Computed values

ωB97M-V without VV10//ωB97X-D3(BJ) predicts that gaseous GaCl3(C2H4) (name: trichloro(ethylene)gallium) has a dipole moment of 3.99 D.

transition-state theory on PBEsol with r2SCAN+rVV10's prefactor predicts that a B monomer on Ag(111) (remark: the same calculation in r2SCAN+rVV10 missed its lab check on barriers; only a scale, as the barrier is under 3 kT) has a rate per path of hopping in the easiest direction (25 °C) of 9.5e+11 s⁻¹, a rate per path of hopping in the easiest direction (100 °C) of 1.5e+12 s⁻¹, a rate per path of hopping in the easiest direction (250 °C) of 2.4e+12 s⁻¹ and a rate per path of hopping in the easiest direction (400 °C) of 3.2e+12 s⁻¹.

ωB97M-V without VV10//ωB97X-D3(BJ) predicts that gaseous THF (name: tetrahydrofuran) has a dipole moment of 1.82 D and a mean static electronic polarizability of 7.80 Å³.

PBEsol on HSE06 geometries predicts that a pair made of an Al vacancy defect and F substituting for O in alpha-aluminum(III) oxide (space group R$\bar{3}$c) (charge 0, spin 1, about C1 symmetry, nucleus: F with 3 Al at 1.85 to 2.06 Å, part of the defect, 3.1 Å from the atom with the most spin) has a net spin on the atom (in its Voronoi cell) of 0.002 electrons.

r²SCAN predicts that an O atom (bonded to 1 In and 2 Ga at 1.83 to 2.30 Å) in a-InGaZnO$_4$ cooled at a rate of 270 × 10¹² K/s (defect-free, quenched sample 2) (remark: such values missed their lab check; a learned potential made the glass) has a quadrupole coupling C_Q of ¹⁷O of 5.88 MHz and a field-gradient asymmetry η of 0.76.

transition-state theory on r2SCAN+rVV10 gives HfCl4 adsorbed on a full inhibitor layer of methanesulfonic acid (bound by MeSO3H → CH3SO3* + ½ H2; 5.4 per nm²), less one molecule per cell, on Cu (111), bare (1.48 nm² cell, gas at 10 Pa) (remark: not checked against measurements; the inhibitors move aside, over an unknown barrier; the reference layer relaxed to a lower form; with estimated vibrations) a log10 of the equilibrium fractional coverage by the intact molecule, ignoring reactions (250 °C) of 0.0.

RPBE//rev-vdW-DF2 predicts that the reaction Mo(N(CH3)2)4* → Mo(CH3NCH2)(N(CH3)2)3* + H* on Mo(110) precovered with 9.1 NH per nm² (1.75 nm² cell) (remark: the layer rearranges into a higher form than its reference, and a lower one may exist) has an energy of the transition state relative to the gas-phase reactant of 3.49 eV and an energy of the transition state less that on the clean surface, both relative to the gas of 3.75 eV.

HSE predicts that cation–anion codoped Pca2₁ Hf$_{0.5}$Zr$_{0.5}$O$_2$ (V on 12.5% of cation sites, N on 6.25% of anion sites) (stress-free, one quasi-random Hf14Zr14V4O60N4 cell, single domain, axis 1 the long one and 3 along the polarization as counted from fluorite) (remark: not checked against measurements; the polar phase is strongly distorted) has a piezoelectric constant e33 of -2.23 C/m², a piezoelectric constant e31 of -3.34 C/m², a piezoelectric constant e32 of -1.38 C/m², a piezoelectric constant e15 of -0.62 C/m² and a piezoelectric constant e24 of 0.42 C/m².

r2SCAN+rVV10 predicts that a full inhibitor layer of benzoic acid (bound by PhCOOH → C7H5O2* + ½ H2) on Ru (0001), bare (1.57 nm² cell, 1.9 molecules per nm²) (remark: this method missed its lab check on layers' densities and losses) has a mean reaction energy per molecule of -3.64 eV and a reaction energy of putting back the most weakly held molecule of -3.66 eV.

CCSD(T)//ωB97X-D3(BJ) gives the gas-phase dissociative ionization e⁻ + nBuSH → CH3CH2CH2CH2S⁺ (rearranged) + H + 2 e⁻ (parent molecule: 1-butanethiol) (remark: not checked against measurements) a thermochemical threshold energy at 0 K of 9.86 eV.

r2SCAN+rVV10 predicts that the reaction [C4H9S]* + Ru(tmm)(CO)3 → [C4H9S]Ru(tmm)(CO)2* + CO (Ru(tmm)(CO)3 = tricarbonyl(trimethylenemethane)ruthenium) at a full inhibitor layer of butanethiol (bound by BuSH + OH* → C4H9S* + H2O; 5.6 per nm²), less one molecule per cell, on Cu$_2$O(100) slab with 5.6 bridge-bonded OH per nm² (native Cu oxide model) (1.43 nm² cell) (remark: not checked against measurements; from a constrained structure, not a true saddle) has a transition-state energy (relative to the separated reactants) of 3.48 eV and an activation barrier (from the adsorbed state) of 4.03 eV.

r²SCAN predicts that a Ga atom (bonded to 4 O at 1.87 to 1.93 Å) in amorphous phase of In-Ga-Zn-O with 2:1:1 cation stoichiometry (defect-free, quenched sample 3) (remark: such values missed their lab check; a learned potential made the glass) has a quadrupole coupling C_Q of ⁷¹Ga of 26.5 MHz and a field-gradient asymmetry η of 0.66.

r2SCAN+rVV10 predicts that Sc-doped polar orthorhombic Hf$_{0.5}$Zr$_{0.5}$O$_2$ (Pca2₁) with Sc on 6.25% of cation sites and charge-compensating vacancies on 1.56% of O sites (clamped to the polar phase's (111) plane at 0% biaxial strain, in its own lowest orientation, one quasi-random Hf15Zr15Sc2O63 cell) has a mean Bader charge of Sc of 2.12 e, a mean Bader charge of Hf of 2.73 e, a mean Bader charge of Zr of 2.69 e and a mean Bader charge of O of -1.36 e.

B3LYP-D4/C-PCM predicts that the first transition state in the aqueous cleavage of the Ge-Ge bond of GeH(SiH3)2-GeH3 (a cluster model of SiGe) by HF2⁻ (3 further explicit waters, etchant at 1 mol/L, direct path with no adduct; at this point: Ge-F forms and Ge-Ge breaks) has a Ge-Ge distance (bond to the leaving group) of 3.794 Å, a magnitude of the imaginary frequency of 49 cm-1, a Ge-F distance (forming bond) of 1.863 Å and an angle between the forming bond and the bond to the leaving group of 144 degrees.

PBEsol on HSE06 geometries gives a Zr interstitial in monoclinic zirconium(IV) oxide (charge +3, spin 1/2, about C1 symmetry, nucleus: Zr with 7 O at 2.01 to 2.36 Å and 1 Zr at 2.57 Å, 2.57 Å from the atom with the most spin) (remark: not checked against measurements) a quadrupole coupling eQVzz/h of ⁹¹Zr of 35.0 MHz.

PBE0-D3(BJ) gives the gas-phase reaction Rh(allyl)3 + NH3 → Rh(allyl)2(NH2) + propene (remark: not checked against measurements) a reaction enthalpy at 298 K of 80.9 kJ/mol and a reaction entropy at 298 K and 1 bar of 36 J/(mol K).

r2SCAN-D4//ωB97X-D3(BJ) gives gaseous RhOBr2⁺ (triplet, cation of: dibromooxorhodium) (remark: the singlet is spin-contaminated, so the true gap is probably about twice this) an electronic energy of the singlet relative to the triplet of 0.06 eV.

RPBE-D3(0) on r2SCAN+rVV10 geometries gives a single H atom interacting with a free-standing graphene sheet with one C vacancy (remark: r2SCAN+rVV10 missed the one such barrier measured; only between two bound sites, not for getting free; leaving the opening costs more; partly strain, at r2SCAN+rVV10's lattice constant) a barrier to pass through the sheet from where it lands of 0.78 eV.

rev-vdW-DF2 predicts that pseudomorphic Pd on monolayer MoS2 (remark: the same calculation in r2SCAN+rVV10 missed its lab check on wetting) has an energy per atom to add monolayer 1 from the unstrained bulk metal (negative if it wets) of 1.21 eV, an energy per atom to add monolayer 2 from the unstrained bulk metal of 0.37 eV, an energy per atom to add monolayer 3 from the unstrained bulk metal of 0.22 eV, a change in surface energy from the first monolayer, against the bulk metal of 2.23 J/m² and a binding energy per atom of the first monolayer against free atoms (positive if bound) of 2.81 eV.

ωB97M-V//ωB97X-D3(BJ) predicts that WHF$_3$⁻(g) → WF$_3$(g) + H⁻(g) (remark: not checked against measurements; a ground state's spin is unsure) has a dissociation energy at 0 K of 3.62 eV.

PBE0-D3(BJ) on r2SCAN+rVV10 geometries gives one H2 molecule in Al$_2$SiO$_5$ glass (at one cell's bottleneck, in a ring of 5 Al, 1 Si and 6 O atoms, centred 1.75 Å from the nearest atom of the undisturbed glass, closest contact H to O 1.90 Å) (remark: not checked against measurements; a learned potential made the glass; counted from a lower form of the glass) a barrier to diffusion (highest point of the easiest path through the glass, relative to the lowest site) of 1.28 eV.

rev-vdW-DF2 predicts that an ordered monolayer of the silanetriol C12H28O3Si (O-H* + R-Si(OH)3 → O-Si(OH)2R* + H2O, R = dodecyl) on α-quartz SiO2(0001) with 9.7 geminal silanols per nm² (3.25 molecules per nm², 2 per cell) (remark: this kind of calculation missed its lab check; such tilts were far too large; the silanes aren't cross-linked) has a mean tilt of the tails from the surface normal of 54 degrees.

HSE06 on r2SCAN+rVV10 geometries predicts that Mg-doped polar orthorhombic HfO$_2$ (Pca2₁) with Mg on 3.12% of cation sites and charge-compensating vacancies on 1.56% of O sites (clamped to the polar phase's (001) plane at -2% biaxial strain, in its own lowest orientation, one quasi-random Hf31MgO63 cell) (remark: not checked against measurements) has a calculated band gap (counting any defect levels) of 5.41 eV.

CCSD(T)//ωB97X-D3(BJ) gives gaseous PdO(OH) (name: hydroxooxopalladium) (remark: not checked against measurements) a vertical ionization energy of 10.24 eV, an adiabatic ionization energy of 10.14 eV, a vertical electron affinity of 2.79 eV, an adiabatic electron affinity of 2.86 eV and an anion vertical detachment energy of 2.95 eV.

r2SCAN ΔSCF on r2SCAN+rVV10 geometries gives a C atom (in C6H5CoO; bonded to O and Co, and to 3 W of the surface) of the adsorbed product of the step CoCp(CO)2 → Co(C5H5)(CO)* + CO* on bare (110)-oriented tungsten surface (coverage 0.88 per nm²) (remark: not checked against measurements; the product may have lower forms) a core-level C 1s binding-energy shift (relative to C bonded to O and Co in gaseous CoCp(CO)2, after adding the adsorbate-free surface's work function) of -3.47 eV, an initial-state part of the C 1s shift (relative to C bonded to O and Co in gaseous CoCp(CO)2, after adding the adsorbate-free surface's work function) of 0.11 eV and a final-state (screening) part of the C 1s shift (relative to C bonded to O and Co in gaseous CoCp(CO)2, after adding the adsorbate-free surface's work function) of -3.58 eV.

one-shot HSE06 on r2SCAN+rVV10 orbitals and geometries predicts that a freestanding (100)-oriented cubic fluorite CeO$_2$ (Fm-3m) film 6 cation layers thick (with 3 H2O taken up on each face per 29 Å² cell) (remark: not checked against measurements; some molecules are loosely bound and turn easily; sensitive to the arrangement of H; one-shot gaps come out too wide in this compound; the k-mesh can miss a band edge) has an electron affinity (from the bulk band edge, face with the higher vacuum level) of 3.10 eV and an electron affinity (from the bulk band edge, face with the lower vacuum level) of 2.82 eV.

rev-vdW-DF2//r2SCAN+rVV10 predicts that the reaction [C4H10N]* + HfCl4 → Cl* + [C4H10N]HfCl3 at a full inhibitor layer of butylamine (bound by BuNH2 + OH* → C4H10N* + H2O; 4.2 per nm²) on amorphous HfO$_2$ surface bearing 6.7 OH groups per nm² (1.19 nm² cell) (remark: not checked against measurements; one patch of a glass that a learned potential made) has a transition-state energy (relative to the separated reactants) of 0.21 eV, an activation barrier (from the adsorbed state) of 0.69 eV, a reaction energy (from the separated reactants to the adsorbed products) of -0.12 eV and a reaction energy (from the separated reactants to the separated products) of 0.22 eV.

r2SCAN+rVV10 gives a single V atom on free-standing graphene with an N-doped divacancy (4 rim C atoms replaced by N) (where it lands) a Bader charge of V of 1.51 e, a Hirshfeld moment of V of 2.43 μB, a net spin moment of 3 μB and a shortest V-N distance of 1.97 Å.

RPBE predicts that diffusion of the Al self-interstitial along the coincidence interface of NiAl(110) with Si-terminated 3C-SiC(111) (matched at 10:14 surface cells, rotated by 10.9°, SiC strained by 1.4% and -0.6%) (remark: the same calculation in r2SCAN missed its lab check; an idealized interface; the defect's lowest form includes an antisite, and might come apart) has a segregation energy from the same defect in bulk NiAl (negative if bound) of -3.44 eV.

r2SCAN+rVV10 gives W lattice-matched in-plane to an Ag(110) substrate (2 monolayers) a work function of 4.04 eV, a shortest distance from the first layer to substrate Ag of 2.93 Å, a Bader charge per atom of the first layer of 0.21 e, a magnitude of the top layer's Hirshfeld spin moment per atom of 0.00 μB and a top layer's d-band centre relative to the Fermi level of 0.37 eV.

rev-vdW-DF2 predicts that Al(C2H5)3 adsorbed on Al-terminated θ-CuAl2(001) has a zero-point energy change on adsorption of -0.01 eV, a net Bader charge on the adsorbate of -0.32 e, a work function change on adsorption (one adsorbate per 1.46 nm²) of -0.11 eV and a highest harmonic wavenumber of the adsorbate of 3014 cm-1.

rev-vdW-DF2 gives Rh(111) with O at the transition state for inward diffusion (the most weakly bound atom of an adsorbed layer of 5.3 O atoms/nm² (3 per cell), with the others left on the surface, between its most stable site on the surface and that up to 2.15 Å deep) a vibrational frequency of O in the fixed host (lower of two modes across the path) of 611 cm⁻¹ and a vibrational frequency of O in the fixed host (higher of two modes across the path) of 682 cm⁻¹.